1. TiSiGe2 [P-4m2, tetragonal], superlattice with 3/3 periodicity: PBE volume per atom 23.5 Å3/atom